At the r²SCAN+rVV10 with HSE06 band edges level, a MoS2/PdSe2 heterobilayer shows a barrier height for electrons going from PdSe2 to MoS2 of -0.409 eV.
At the r²SCAN+rVV10 with HSE06 band edges level, Mo0.75W0.25Te2 on GaS shows a barrier height for electrons going from GaS to Mo0.75W0.25Te2 of -0.125 eV.
At the r²SCAN+rVV10 with HSE06 band edges level, a WTeSe/PtSe2 heterobilayer shows a barrier height for electrons going from PtSe2 to WTeSe of 0.165 eV.
According to r²SCAN+rVV10 with HSE06 band edges, a MoSi2N4/Mo0.5W0.5Se2 heterobilayer has a barrier height for electrons going from Mo0.5W0.5Se2 to MoSi2N4 of 0.064 eV.
At the r²SCAN+rVV10 with HSE06 band edges level, GaS on ZrNCl shows a barrier height for electrons going from ZrNCl to GaS of 1.021 eV.
According to r²SCAN+rVV10 with HSE06 band edges, a SnS2/ZrSSe heterobilayer has a barrier height for electrons going from ZrSSe to SnS2 of 0.024 eV.
At the r²SCAN+rVV10 with HSE06 band edges level, a WTeSe/PtS2 heterobilayer shows a barrier height for electrons going from PtS2 to WTeSe of 0.337 eV.
At the r²SCAN+rVV10 with HSE06 band edges level, a GaSe/MoTeS heterobilayer shows a barrier height for electrons going from MoTeS to GaSe of 1.357 eV.
At the r²SCAN+rVV10 with HSE06 band edges level, a GaS/PtSe2 heterobilayer shows a barrier height for electrons going from PtSe2 to GaS of 0.567 eV.
At the r²SCAN+rVV10 with HSE06 band edges level, a BiOBr/GeS heterobilayer shows a barrier height for electrons going from GeS to BiOBr of -1.754 eV.
According to r²SCAN+rVV10 with HSE06 band edges, an arsenene/InSe heterobilayer has a barrier height for electrons going from InSe to arsenene of 0.455 eV.
According to r²SCAN+rVV10 with HSE06 band edges, PtSTe on HfS2 (remark: unreliable, as it has next to no gap) has a barrier height for electrons going from HfS2 to PtSTe of 0.963 eV.
According to r²SCAN+rVV10 with HSE06 band edges, a GaS/SnS heterobilayer has a barrier height for electrons going from SnS to GaS of -0.565 eV.
At the r²SCAN+rVV10 with HSE06 band edges level, an antimonene/TeO2 heterobilayer shows a barrier height for electrons going from TeO2 to antimonene of -0.443 eV.
According to r²SCAN+rVV10 with HSE06 band edges, ZrSSe on GaTe has a barrier height for electrons going from GaTe to ZrSSe of -1.314 eV.
At the r²SCAN+rVV10 with HSE06 band edges level, a HfSSe/WTeSe heterobilayer shows a barrier height for electrons going from WTeSe to HfSSe of -0.846 eV.